First-principles data

[PBEsol] OH-terminated α-Al₂O₃(11̄02) with 4.1 terminal OH nm⁻² and 4.1 bridging OH nm⁻², band of the bend of OH bonded to Al (one mode per cell) at the reacting site before the step O-H* + SiMe3(NMe2) → O-SiMe3* + HNMe2, lateral cell size 1.2 nm² (remark: not checked against measurements): out-of-plane IR intensity per cell = 14 km/mol
[HSE06 on r2SCAN geometries] amorphous In-Ga oxide (In:Ga = 2:1), Ga atom (bonded to 4 O; 2.32 Å from the defect) at interstitial H (charge -1; as H on metal; nearest metals In at 1.9 Å, In at 1.9 Å, Ga at 2.3 Å, In at 3.2 Å and Ga at 3.3 Å) (remark: such values missed their lab check; a learned potential made the glass; usually not the lowest form at this charge; the sign means little, as η is near 1): ⁷¹Ga quadrupole coupling constant (C_Q) = 13.5 MHz
[harmonic transition-state theory on RPBE//rev-vdW-DF2] reaction Ni(CH2CHCH2)(Cp)* → Ni(CH2CHCH)(Cp)* + H* on Si-terminated NiSi2(111) precovered with 5.2 I per nm², simulation cell of 1.15 nm² in the surface plane (remark: the barrier may be too high, as the path starts above the reactants' lowest state; the barrier may be too low, as DFT didn't follow the whole path; may be too fast, as any rise to the separated fragments isn't counted; the reactant is unbound in this method, so this means little): log10 of the rate constant of the forward reaction in s⁻¹ at 200 °C = -1.8, log10 of the rate constant of the forward reaction in s⁻¹ at 300 °C = 0.7, log10 of the rate constant of the forward reaction in s⁻¹ at 400 °C = 2.5
[r2SCAN with half a core hole] a-InGaZnO (In:Ga:Zn = 10:1:1), O atom (neighbours Ga at 2.03 Å (which has 5 O), In at 2.11 Å (6 O), In at 2.16 Å (6 O)), lower-energy rearrangement of defect-free quenched sample 6, with a broadening of 1 eV, photon energies calibrated to the peak measured for ZnO (remark: not checked against measurements; a learned potential made the glass): O K-edge XAS peak cross-section (1st of 5 peaks) = 1.18 Mb, O K-edge absorption cross section at the 2nd of 5 peaks = 0.83 Mb, O K-edge XANES intensity at the top of peak 3 of 5 (as a cross section) = 0.61 Mb, absolute height of the 4th of 5 oxygen K-edge XAS peaks = 0.61 Mb, absolute height of the 5th of 5 oxygen K-edge XAS peaks = 0.51 Mb
[PW6B95-D3(BJ)//ωB97X-D3(BJ)] post-reaction complex of the gas-phase protolysis InHF₂ + H₂ → InH₂F + HF, total electron spin 0 (remark: not checked against measurements): relative enthalpy at 298 K (vs. separated reactants) = -16.5 kJ/mol
[r2SCAN+rVV10] Al(111) clean surface, reaction Cu(acac)2 → Cu(acac)* + acac* (dissociative adsorption), 1.10 nm² slab cell (remark: this method missed its lab check on barriers; a barrierless path may exist; a higher saddle may lie on the way; crowded by its periodic images; the saddle covers only a later part of the step): forward barrier from the beginning of the reaction path = 0.09 eV, TS energy vs. separated reactants = -2.71 eV
[HSE06-D3(BJ)//r2SCAN+rVV10] α-cristobalite SiO2(101) with 4.9 NH2 per nm², etch step (*O)3Si(NH2) + H2O(g) → (*O)3Si(OH) + NH3(g) (H2O replacing NH2), 1.63 nm² cell (remark: not checked against measurements; a better way to the gas may need less; the surface is metastable, as it has a lower form): desorption energy E_des of the volatile product = 0.26 eV
[PBEsol ΔSCF on r2SCAN+rVV10 geometries] TiO₂(001) (anatase, hydroxylated, terminal OH at 4.7 nm⁻²), O atom (bonded to H and P; donating an H bond to O; O-P 1.57 Å) of intact adsorbed BuPO3H2, adsorption density 0.78 nm⁻² (remark: its lab check passed, but had no case like this; the real surface's full reconstruction is left out): O 1s core ionization energy (relative to the vacuum level of the surface with no adsorbate, calibrated using one experimental peak) = 538.39 eV, EB(O 1s) − EB(substrate O 1s) = 2.71 eV